YFeC in P42/mmc, No. 131 by r2SCAN+rVV10 → density of states within about 0.4 eV of the Fermi level 0.644 states/eV per atom, spin polarisation near the Fermi level -45.47 %, largest spin moment on one atom 1.877 μB
Hf3PdNi2Al3 in P-62m, No. 189, Co dopant on a Ni site, with 25% cobalt by MS-PBEl → density of states within about 0.4 eV of the Fermi level 0.446 states/eV per atom